compound & symmetry & case & functional & remark & surface energy [J/m2] \\
\hline
Y₇GaCr₈Te₈O₄₈ & P1̄ & (112) surface & r2SCAN+U & may be polar & 1.27 \\
Fe3Al2Si3 & P-1 & (10-2) surface, no spin & r2SCAN & - & 2.10 \\
LaPd₃Pt₂ & Cmmm & (110) surface & LDA & - & 1.86 \\
LaNi4Pt & F-43m & (331) surface & r2SCAN & - & 1.36 \\
Sb₂OSe₂ & C2/m & (100) surface & r2SCAN+D4 & - & 0.19 \\
Sr17Cu18AuP18 & C2 & (20-1) surface & r2SCAN & - & 0.92 \\
BiCuPtS₃ & P2₁2₁2₁ & (001) surface & r2SCAN+rVV10 & - & 0.53 \\
MgRh₃ & Imm2 & (001) surface & PBEsol & - & 2.25 \\